Computed values

According to HSE06, Heusler FeCo2Ge (Fm-3m) has a density of states within about 0.4 eV of the Fermi level of 0.132 states/eV per atom, a spin polarisation near the Fermi level of 78.37 %, a shear modulus (Hill average) of 105.5 GPa, a Young's modulus (Hill average) of 268.7 GPa, an elastic constant C11 of 292.4 GPa and an elastic constant C12 of 149.3 GPa.
According to r2SCAN, CoPt2W (No. 63) (remark: doubtful: it includes the strain energy of another functional's geometry) has a formation energy of -0.13 eV per atom.